LAK run on monoclinic ordered GeSe0.5Te0.5 (Cm) (remark: doubtful: it includes the strain energy of another functional's geometry) finished: formation energy = 0.00 eV per atom
r2SCAN+D3(BJ) run on tetragonal GaZn2LiS4 (I-42m) (remark: doubtful: it includes the strain energy of another functional's geometry) finished: formation energy = -1.14 eV per atom